NaB13C2(010) in Imma by r2SCAN -> surface energy 2.39 J/m2
TiNi2Pt(001) in Cmcm, NSP calculation by r2SCAN -> surface energy 2.12 J/m2
Ba2V2Te2O11 in P21/m, (012) surface by r2SCAN -> surface energy 0.44 J/m2
B31 NiSi(111), NSP calculation by PBEsol -> surface energy 1.94 J/m2